Calculated properties

At the HSE06-D3//r2SCAN+rVV10 level, trifluoroacetylacetone (enol) adsorbed on amorphous HfO2 with 6.7 OH per nm² (adsorbed without dissociation, 0.84/nm²) (remark: not checked against measurements; one small patch, and a learned potential made the glass; at best metastable, as a reacted form is lower in r2SCAN+rVV10) shows an adsorbate binding energy Eb (more negative = stronger binding) of -1.32 eV.
According to HSE06-D3//r2SCAN+rVV10, N2O on NH2/H-terminated Si(100)-(2×1), one of each per dimer, with the NH2 groups all on one side of the dimer row (adsorbed without dissociation, 0.85/nm²) (remark: not checked against measurements; at best metastable, as a reacted form is lower in r2SCAN+rVV10) has an adsorbate binding energy Eb (more negative = stronger binding) of -0.22 eV.
At the r2SCAN+rVV10 level, tBuNH2 adsorbed on amorphous Al2O3 with 7.2 OH per nm² (adsorbed without dissociation, 0.90/nm²) (remark: not checked against measurements; one small patch, and a learned potential made the glass; the surface is metastable, as it has a lower form) shows an adsorbate binding energy Eb (more negative = stronger binding) of -1.47 eV.
At the vdW-DF2 level, hexafluorobutadiene adsorbed on Ru(0001), with a full layer of H in fcc hollows (coverage 0.99 per nm², intact) (remark: not checked against measurements; at best metastable, as a reacted form is lower in r2SCAN+rVV10) shows an adsorbate binding energy Eb (more negative = stronger binding) of -0.42 eV.
According to rev-vdW-DF2//r2SCAN+rVV10, dicobalt hexacarbonyl tert-butylacetylene adsorbed on dried amorphous SiO2, with strained, exposed Si and 1.4 free OH per nm² (adsorbed without dissociation, 0.69/nm²) (remark: the same calculation in r2SCAN+rVV10 missed its lab check; one small patch, and a learned potential made the glass; the surface is metastable, as it has a lower form) has an adsorbate binding energy Eb (more negative = stronger binding) of -0.68 eV.
According to ωB97M-V//r2SCAN+rVV10, acetic acid adsorbed on β-Si3N4(0001) with 6.0 OH and 6.0 NH per nm² (adsorbed without dissociation, 0.67/nm²) (remark: not checked against measurements; the surface is metastable, as it has a lower form) has an adsorbate binding energy Eb (more negative = stronger binding) of -0.82 eV.
According to rev-vdW-DF2, cyclo-CH2CH2CH2CH2CHCH adsorbed on Mo(110) (remark: this method missed its lab check) has an adsorption energy ΔE_ads (exothermic negative) of -1.74 eV and a ΔE_form (ref. CH4(g) and H2(g)) of 3.48 eV.
According to HSE06-D3//r2SCAN+rVV10, CO adsorbate on a clean TiO2(101) substrate (anatase phase) (adsorbed without dissociation, 0.86/nm²) has an adsorbate binding energy Eb (more negative = stronger binding) of -0.49 eV.